First-principles data

C$_{6}$H$_{10}$INPbS$_{2}$ (space group P$\bar{1}$) by r2SCAN+D3(BJ) → m$_{h}$* (harmonic average over directions) 1.751 mₑ